ditungsten carbide (W2C) (space group P-31m), Pt diffusion by exchange with a vacancy, on the W sublattice, in a pair with one W vacancy; optB86b-vdW on r2SCAN geometries (remark: not checked against measurements); solute-vacancy binding energy (positive if they attract) 0.32 eV
cobalt disilicide (CoSi2) (space group Fm-3m), Rh diffusion by exchange with a vacancy, from substitutional Rh on the Si sublattice plus an Si vacancy, the most stable pair having Rh on an Co site; PBEsol on r2SCAN geometries (remark: not checked against measurements; the host rearranges differently round the pair and the lone vacancy); solute-vacancy binding energy (positive if they attract) 0.75 eV
ruthenium monosilicide (RuSi) (space group Pm-3m), K diffusion by exchange with a vacancy, on the Ru sublattice, in a pair with one Ru vacancy; DFT-r2SCAN (remark: not checked against measurements; may not be converged with the cell's size); solute-vacancy binding energy (positive if they attract) 0.61 eV
trimolybdenum silicide (Mo3Si) (space group Pm-3n), Cu diffusion by exchange with a vacancy, on the Mo sublattice, in a pair with one Mo vacancy; PBEsol on r2SCAN geometries (remark: not checked against measurements); solute-vacancy binding energy (positive if they attract) 0.59 eV
Ta2AlC (space group P6_3/mmc), K diffusion by exchange with a vacancy, on the Al sublattice, in a pair with one Al vacancy; RPBE on r2SCAN geometries (remark: not checked against measurements; a lower resting form in this method isn't counted); solute-vacancy binding energy (positive if they attract) 0.45 eV
OsAl (space group Pm-3m), Mo diffusion by exchange with a vacancy, on the Al sublattice, in a pair with one Al vacancy; DFT-r2SCAN (remark: not checked against measurements; in the lowest pair an atom of Os has filled the Al vacancy and left its own site empty); solute-vacancy binding energy (positive if they attract) 0.08 eV
molybdenum monocarbide (MoC) (space group P-6m2), W diffusion by exchange with a vacancy, on the Mo sublattice, in a pair with one Mo vacancy; PBEsol on r2SCAN geometries (remark: not checked against measurements); solute-vacancy binding energy (positive if they attract) 0.01 eV
iridium monosilicide (IrSi) (space group Pnma), Be diffusion by exchange with a vacancy, Si sublattice, paired with V_Si, lattice parameters b < a < c; optB86b-vdW on r2SCAN geometries (remark: not checked against measurements); solute-vacancy binding energy (positive if they attract) 0.11 eV
titanium monosilicide (TiSi) (space group Pnma), Os diffusion by exchange with a vacancy, substituting for Ti, with an Ti vacancy partner, cell setting b < c < a; RPBE on r2SCAN geometries (remark: not checked against measurements); solute-vacancy binding energy (positive if they attract) 0.50 eV
tantalum (Ta) (space group Im-3m), K diffusion by exchange with a vacancy, on the Ta sublattice, in a pair with one Ta vacancy; PBEsol on r2SCAN geometries (remark: not checked against measurements; may not be converged with the cell's size); solute-vacancy binding energy (positive if they attract) 1.70 eV
Ru2Al3 (space group I4/mmm), Os diffusion by exchange with a vacancy, on the Al sublattice, in a pair with one Al vacancy; optB86b-vdW on r2SCAN geometries (remark: not checked against measurements; the host rearranges differently round the pair and the lone vacancy; in the lowest pair an atom of Ru has filled the Al vacancy and left its own site empty); solute-vacancy binding energy (positive if they attract) 0.66 eV
HfC (space group Fm-3m), Zn migration by the vacancy mechanism, on C's site, paired with a vacancy of C; RPBE on r2SCAN geometries (remark: not checked against measurements); solute-vacancy binding energy (positive if they attract) 0.12 eV
dinickel silicide (Ni2Si) (space group Pnma), Al diffusion by exchange with a vacancy, Ni sublattice, paired with V_Ni, lattice parameters b < a < c; PBEsol on r2SCAN geometries (remark: not checked against measurements); solute-vacancy binding energy (positive if they attract) 0.21 eV
molybdenum mononitride (MoN) (space group Pnma), La diffusion by exchange with a vacancy, substituting for Mo, with an Mo vacancy partner, cell setting b < c < a; DFT-r2SCAN (remark: not checked against measurements; the perfect host can distort, which makes this less sure; a structure wasn't relaxed in its final electronic state); solute-vacancy binding energy (positive if they attract) 1.91 eV
ZrSi2 (space group Cmcm), Cu migration by the vacancy mechanism, on Si's site, paired with a vacancy of Si, axes c < a < b; DFT-r2SCAN (remark: not checked against measurements); solute-vacancy binding energy (positive if they attract) -0.37 eV
vanadium aluminum carbide (V2AlC) (space group P6_3/mmc), Fe diffusion by exchange with a vacancy, on the Al sublattice, in a pair with one Al vacancy; optB86b-vdW on r2SCAN geometries (remark: not checked against measurements); solute-vacancy binding energy (positive if they attract) -0.08 eV
ScAl (space group Pm-3m), Fe diffusion by exchange with a vacancy, on the Al sublattice, in a pair with one Al vacancy; optB86b-vdW on r2SCAN geometries (remark: not checked against measurements); solute-vacancy binding energy (positive if they attract) 0.12 eV
RhAl (space group Pm-3m), Re migration by the vacancy mechanism, on Rh's site, paired with a vacancy of Rh; PBEsol on r2SCAN geometries (remark: not checked against measurements); solute-vacancy binding energy (positive if they attract) -0.07 eV
titanium nitride (TiN) (space group Fm-3m), Bi diffusion by exchange with a vacancy, on the Ti sublattice, in a pair with one Ti vacancy; RPBE on r2SCAN geometries (remark: not checked against measurements); solute-vacancy binding energy (positive if they attract) 0.45 eV
TiTaN2 (space group I4_1/amd), Mn diffusion by exchange with a vacancy, alloy with ordered site occupancy, diffusing atom at a N lattice site, forming a pair with a missing N atom; RPBE on r2SCAN geometries (remark: not checked against measurements); solute-vacancy binding energy (positive if they attract) 0.29 eV
ruthenium aluminide (RuAl) (space group Pm-3m), Hf diffusion by exchange with a vacancy, on the Al sublattice, in a pair with one Al vacancy; RPBE on r2SCAN geometries (remark: not checked against measurements; a structure wasn't relaxed in its final electronic state; the vacancy wasn't relaxed in its final electronic state; in the lowest pair an atom of Ru has filled the Al vacancy and left its own site empty); solute-vacancy binding energy (positive if they attract) 0.06 eV
platinum dialuminide (PtAl2) (space group Fm-3m), Co diffusion by exchange with a vacancy, on the Al sublattice, in a pair with one Al vacancy; PBEsol on r2SCAN geometries (remark: not checked against measurements); solute-vacancy binding energy (positive if they attract) 0.35 eV
Mo3Al (space group Pm-3n), Na diffusion by exchange with a vacancy, on the Mo sublattice, in a pair with one Mo vacancy; RPBE on r2SCAN geometries (remark: not checked against measurements); solute-vacancy binding energy (positive if they attract) 1.46 eV
Nb4N3 (space group I4/mmm), Ca diffusion by exchange with a vacancy, on the Nb sublattice, in a pair with one Nb vacancy; optB86b-vdW on r2SCAN geometries (remark: not checked against measurements); solute-vacancy binding energy (positive if they attract) 0.04 eV